clean GaAs(111)A-2×2, neutral Se atom on As's site, 1.66 nm² cell; r2SCAN+rVV10; Bader charge of the Se atom (in the second atomic layer (a threefold site)) -0.73 e; q(Se), Bader, 4th atomic layer -0.80 e; q(Se) from Bader partitioning, layer 6 -0.81 e